First-principles data

HfZn3Ga3 [R-3m]; WC; average DOS within approximately ±0.2 eV of the Fermi level: 0.293 states/eV per atom
monoclinic Ba₂HgO₂Cl₂ [No. 12], in the Sr₂HgO₂Cl₂ lattice; HSE06; calculated Eg: 5.3 eV
rhombohedral Ca₂AlTaO₆ [No. 148]; r2SCAN (remark: without LO-TO splitting); highest phonon wavenumber at q = 0 (without LO–TO splitting): 869 cm^-1
monoclinic ZnIn₂S₂Se₂ [No. 5]; B1WC; calculated Eg: 2.1 eV